Simulation summary

Q: What does a collision-limit estimate on ωB97M-V//PBE0-D3(BJ) give for the gas-phase reaction RhBr3 → RhBr2 + Br (remark: not checked against measurements; unsure, as CCSD(T) disagrees; a ground state's spin is unsure)?
A: The log10(k∞,max/s⁻¹) at 200 °C is -0.8, the log10(k∞,max/s⁻¹) at 300 °C is 2.2 and the log10(k∞,max/s⁻¹) at 400 °C is 4.3.

Q: What does a collision-limit estimate on ωB97M(2)//PBE0-D3(BJ) give for the gas-phase reaction Ge(CF3)Cl3 → Ge(CF3)Cl2 + Cl (remark: not checked against measurements)?
A: The log10(k∞,max/s⁻¹) at 200 °C is -24.8, the log10(k∞,max/s⁻¹) at 300 °C is -17.4 and the log10(k∞,max/s⁻¹) at 400 °C is -12.2.

Task: estimate the a collision-limit estimate on CCSD(T)//PBE0-D3(BJ) result for the gas-phase reaction [LuI3]2 → 2 LuI3 (remark: not checked against measurements).
Answer: log10(k∞,max/s⁻¹) at 200 °C -4.2, log10(k∞,max/s⁻¹) at 300 °C -0.1 and log10(k∞,max/s⁻¹) at 400 °C 2.8

Q: What does a collision-limit estimate on PBE0-D3(BJ) give for the gas-phase reaction BF2(OH) → BF(OH) + F (remark: not checked against measurements)?
A: The log10(k∞,max/s⁻¹) at 200 °C is -58.2, the log10(k∞,max/s⁻¹) at 300 °C is -45.0 and the log10(k∞,max/s⁻¹) at 400 °C is -35.8.

Q: What does a collision-limit estimate on r2SCAN-D4//PBE0-D3(BJ) give for the gas-phase reaction Ti(C5Me5)(OMe)3 → Ti(C5Me5)(OMe)2 + OMe (remark: not checked against measurements)?
A: The log10(k∞,max/s⁻¹) at 200 °C is -20.4, the log10(k∞,max/s⁻¹) at 300 °C is -13.5 and the log10(k∞,max/s⁻¹) at 400 °C is -8.6.

Q: What does a collision-limit estimate on PBE0-D3(BJ) give for the gas-phase reaction Cu(acac)(CNMe) → Cu(acac) + CNMe (CNMe: methyl isocyanide, acac: acetylacetonato) (remark: not checked against measurements)?
A: The log10(k∞,max/s⁻¹) at 200 °C is -2.1, the log10(k∞,max/s⁻¹) at 300 °C is 1.4 and the log10(k∞,max/s⁻¹) at 400 °C is 3.8.

Task: estimate the a collision-limit estimate on ωB97M(2)//PBE0-D3(BJ) result for the gas-phase reaction Ru(CO)4(PMe3) → Ru(CO)4 + PMe3 (remark: not checked against measurements).
Answer: log10(k∞,max/s⁻¹) at 200 °C -2.5, log10(k∞,max/s⁻¹) at 300 °C 1.3 and log10(k∞,max/s⁻¹) at 400 °C 4.0

Task: estimate the a collision-limit estimate on ωB97M(2)//PBE0-D3(BJ) result for the gas-phase reaction ScCl3(SMe2) → ScCl3 + Me2S (remark: not checked against measurements).
Answer: log10(k∞,max/s⁻¹) at 200 °C 3.2, log10(k∞,max/s⁻¹) at 300 °C 5.7 and log10(k∞,max/s⁻¹) at 400 °C 7.5

Task: estimate the a collision-limit estimate on ωB97M(2)//PBE0-D3(BJ) result for the gas-phase reaction GeMe3(SH) → GeMe3 + SH (remark: not checked against measurements).
Answer: log10(k∞,max/s⁻¹) at 200 °C -21.6, log10(k∞,max/s⁻¹) at 300 °C -14.8 and log10(k∞,max/s⁻¹) at 400 °C -10.0

Q: What does a collision-limit estimate on CCSD(T)//PBE0-D3(BJ) give for the gas-phase reaction AsEt2 → AsEt + Et (remark: not checked against measurements)?
A: The log10(k∞,max/s⁻¹) at 200 °C is -6.4, the log10(k∞,max/s⁻¹) at 300 °C is -1.8 and the log10(k∞,max/s⁻¹) at 400 °C is 1.4.

Q: What does a collision-limit estimate on PBE0-D3(BJ) give for the gas-phase reaction CuCl(CNMe) → CuCl + CNMe (CNMe: methyl isocyanide) (remark: not checked against measurements)?
A: The log10(k∞,max/s⁻¹) at 200 °C is -6.7, the log10(k∞,max/s⁻¹) at 300 °C is -2.4 and the log10(k∞,max/s⁻¹) at 400 °C is 0.6.

Task: estimate the a collision-limit estimate on ωB97M(2)//PBE0-D3(BJ) result for the gas-phase reaction AlH2(OiPr) → AlH2 + OiPr (remark: not checked against measurements).
Answer: log10(k∞,max/s⁻¹) at 200 °C -35.9, log10(k∞,max/s⁻¹) at 300 °C -26.4 and log10(k∞,max/s⁻¹) at 400 °C -19.7

Q: What does a collision-limit estimate on PBE0-D3(BJ) give for the gas-phase reaction ZnCl(OtBu) → Zn(OtBu) + Cl (remark: not checked against measurements)?
A: The log10(k∞,max/s⁻¹) at 200 °C is -30.8, the log10(k∞,max/s⁻¹) at 300 °C is -22.5 and the log10(k∞,max/s⁻¹) at 400 °C is -16.7.

Q: What does a collision-limit estimate on ωB97M-V//PBE0-D3(BJ) give for the gas-phase reaction [AlH2Cl]2 → 2 AlH2Cl (remark: not checked against measurements)?
A: The log10(k∞,max/s⁻¹) at 200 °C is 3.9, the log10(k∞,max/s⁻¹) at 300 °C is 6.2 and the log10(k∞,max/s⁻¹) at 400 °C is 7.8.

Q: What does a collision-limit estimate on PBE0-D3(BJ) give for the gas-phase reaction SnCl3(OPh) → SnCl3 + OPh (remark: not checked against measurements)?
A: The log10(k∞,max/s⁻¹) at 200 °C is -4.8, the log10(k∞,max/s⁻¹) at 300 °C is -0.6 and the log10(k∞,max/s⁻¹) at 400 °C is 2.4.

Task: estimate the a collision-limit estimate on ωB97M-V//PBE0-D3(BJ) result for the gas-phase reaction CuCp(NH3) → CuCp + NH3 (remark: not checked against measurements).
Answer: log10(k∞,max/s⁻¹) at 200 °C 0.4, log10(k∞,max/s⁻¹) at 300 °C 3.1 and log10(k∞,max/s⁻¹) at 400 °C 5.0

Task: estimate the a collision-limit estimate on PBE0-D3(BJ) result for the gas-phase reaction MgCl(NH2) → MgCl + NH2 (remark: not checked against measurements).
Answer: log10(k∞,max/s⁻¹) at 200 °C -18.9, log10(k∞,max/s⁻¹) at 300 °C -12.6 and log10(k∞,max/s⁻¹) at 400 °C -8.2

Q: What does a collision-limit estimate on ωB97M-V//PBE0-D3(BJ) give for the gas-phase reaction SnMe(NMe2)3 → SnMe(NMe2)2 + NMe2 (remark: not checked against measurements)?
A: The log10(k∞,max/s⁻¹) at 200 °C is -7.2, the log10(k∞,max/s⁻¹) at 300 °C is -2.4 and the log10(k∞,max/s⁻¹) at 400 °C is 1.0.

Q: What does a collision-limit estimate on r2SCAN-D4//PBE0-D3(BJ) give for the gas-phase reaction Al(acac)3 → Al(acac)2 + acac (acac: acetylacetonato) (remark: not checked against measurements; the program warned about an electronic state)?
A: The log10(k∞,max/s⁻¹) at 200 °C is -22.7, the log10(k∞,max/s⁻¹) at 300 °C is -15.0 and the log10(k∞,max/s⁻¹) at 400 °C is -9.6.

Q: What does a collision-limit estimate on CCSD(T)//PBE0-D3(BJ) give for the gas-phase reaction Ga(allyl) → Ga + allyl (remark: not checked against measurements; the program warned about an electronic state)?
A: The log10(k∞,max/s⁻¹) at 200 °C is -8.5, the log10(k∞,max/s⁻¹) at 300 °C is -4.2 and the log10(k∞,max/s⁻¹) at 400 °C is -1.2.

Q: What does a collision-limit estimate on PBE0-D3(BJ) give for the gas-phase reaction InHCl2 → InHCl + Cl (remark: not checked against measurements)?
A: The log10(k∞,max/s⁻¹) at 200 °C is -24.9, the log10(k∞,max/s⁻¹) at 300 °C is -17.6 and the log10(k∞,max/s⁻¹) at 400 °C is -12.5.

Task: estimate the a collision-limit estimate on r2SCAN-D4//PBE0-D3(BJ) result for the gas-phase reaction SiF4(py) → SiF4 + pyridine (py: pyridine) (remark: not checked against measurements).
Answer: log10(k∞,max/s⁻¹) at 200 °C 12.9

Q: What does a collision-limit estimate on ωB97M-V//PBE0-D3(BJ) give for the gas-phase reaction GeH2(NMe2)2 → GeH(NMe2)2 + H (remark: not checked against measurements)?
A: The log10(k∞,max/s⁻¹) at 200 °C is -19.8, the log10(k∞,max/s⁻¹) at 300 °C is -13.3 and the log10(k∞,max/s⁻¹) at 400 °C is -8.8.

Q: What does a collision-limit estimate on ωB97M(2)//PBE0-D3(BJ) give for the gas-phase reaction Nb(NtBu)Br3 → Nb(NtBu)Br2 + Br (remark: not checked against measurements)?
A: The log10(k∞,max/s⁻¹) at 200 °C is -24.0, the log10(k∞,max/s⁻¹) at 300 °C is -16.6 and the log10(k∞,max/s⁻¹) at 400 °C is -11.4.

Q: What does a collision-limit estimate on ωB97M-V//PBE0-D3(BJ) give for the gas-phase reaction [SrMe2]2 → 2 SrMe2 (remark: not checked against measurements)?
A: The log10(k∞,max/s⁻¹) at 200 °C is -5.8, the log10(k∞,max/s⁻¹) at 300 °C is -1.6 and the log10(k∞,max/s⁻¹) at 400 °C is 1.4.

Q: What does a collision-limit estimate on r2SCAN-D4//PBE0-D3(BJ) give for the gas-phase reaction SnCpMe3 → SnCpMe2 + Me (remark: not checked against measurements)?
A: The log10(k∞,max/s⁻¹) at 200 °C is -9.8, the log10(k∞,max/s⁻¹) at 300 °C is -4.9 and the log10(k∞,max/s⁻¹) at 400 °C is -1.4.

Q: What does a collision-limit estimate on r2SCAN-D4//PBE0-D3(BJ) give for the gas-phase reaction ZnCl2(PMe3) → ZnCl2 + PMe3 (remark: not checked against measurements)?
A: The log10(k∞,max/s⁻¹) at 200 °C is 4.6, the log10(k∞,max/s⁻¹) at 300 °C is 6.7 and the log10(k∞,max/s⁻¹) at 400 °C is 8.2.

Task: estimate the a collision-limit estimate on ωB97M(2)//PBE0-D3(BJ) result for the gas-phase reaction SiH3(OSiMe3) → SiH3 + OSiMe3 (remark: not checked against measurements).
Answer: log10(k∞,max/s⁻¹) at 200 °C -41.0, log10(k∞,max/s⁻¹) at 300 °C -30.5 and log10(k∞,max/s⁻¹) at 400 °C -23.2

Task: estimate the a collision-limit estimate on CCSD(T)//PBE0-D3(BJ) result for the gas-phase reaction TaHF4 → TaF4 + H (remark: not checked against measurements).
Answer: log10(k∞,max/s⁻¹) at 200 °C -15.4, log10(k∞,max/s⁻¹) at 300 °C -9.8 and log10(k∞,max/s⁻¹) at 400 °C -5.8

Task: estimate the a collision-limit estimate on r2SCAN-D4//PBE0-D3(BJ) result for the gas-phase reaction GeMe3F → GeMe2F + Me (remark: not checked against measurements).
Answer: log10(k∞,max/s⁻¹) at 200 °C -15.9, log10(k∞,max/s⁻¹) at 300 °C -9.8 and log10(k∞,max/s⁻¹) at 400 °C -5.6

Task: estimate the a collision-limit estimate on ωB97M(2)//PBE0-D3(BJ) result for the gas-phase reaction Te(OtBu)2 → Te(OtBu) + OtBu (remark: not checked against measurements).
Answer: log10(k∞,max/s⁻¹) at 200 °C -7.5, log10(k∞,max/s⁻¹) at 300 °C -2.6 and log10(k∞,max/s⁻¹) at 400 °C 0.8

Q: What does a collision-limit estimate on PBE0-D3(BJ) give for the gas-phase reaction Al(OH)2 → Al(OH) + OH (remark: not checked against measurements)?
A: The log10(k∞,max/s⁻¹) at 200 °C is -19.3, the log10(k∞,max/s⁻¹) at 300 °C is -13.0 and the log10(k∞,max/s⁻¹) at 400 °C is -8.6.